According to r²SCAN+rVV10, butyl(dimethylamino)dimethylsilane adsorbed on pristine W(110) (1.13 nm² cell) (remark: crowded by its periodic images) has a minimum interatomic distance between N of the adsorbed molecule and W of the substrate surface of 2.41 Å, a maximum Si-N bond elongation upon adsorption of 6 % and a Bader charge of the adsorbate of -0.13 e.